Calculated properties

monoclinic Ag2AuLa2Zn (Cm, monoclinic) was studied in MACE-MPA-0 (machine-learned potential) (remark: doubtful: the cell and its end members may not have kept one structure), where its mixing energy relative to La2AuAg3 and La2AuZn3 in the Pmm2 structure equals -12.29 meV/atom. Within HSE06 hybrid DFT, orthorhombic AgAu2La4Zn5 (Fmm2, orthorhombic) (remark: doubtful: the cell and its end members may not have kept one structure) is found to have a mixing energy relative to La2AuAg3 and La2AuZn3 in the Pmm2 structure of -6.237 meV/atom.